Simulation summary

* Zr2Te (C2/m, no. 12): r2SCAN electrons per atom (filled shells, Zr 4d) 3.2, band centre from the Fermi level (filled shells, Zr 4d) -1.98 eV, electrons per atom (filled shells, Te 5s) 1.6, band centre from the Fermi level (filled shells, Te 5s) -13.07 eV, electrons per atom (filled shells, Te 5p) 4.3, band centre from the Fermi level (filled shells, Te 5p) -4.93 eV